| formula | space group | method | bulk modulus [GPa] |
|---|---|---|---|
| monoclinic SrHfSi2O7 | C2 | DFT (r2SCAN) | 145 |